Crystal	Symmetry	Case	Method	Result
Ta4Ru	I4/m	-	r²SCAN+rVV10	magnetic moment per atom 0.00 μ_B/atom
monoclinic Ga3NiSc2	Cm, No. 8	-	r²SCAN	crystallographic density Dx 5.94 g/cm^3; E_compound − E_competing phases 42 meV/atom; E_coh 4.21 eV per atom; density of states at the Fermi energy 0.47 per eV per atom
hexagonal GaNiPu	P-62m, No. 189	-	r²SCAN	average volume per atom 17.6 Å³/atom
rhombohedral ordered Ba0.5Sr0.5O	R-3m, No. 166	C at an interstitial site	r²SCAN	Δμ_tot of the cell upon incorporation of a single C atom 2 μB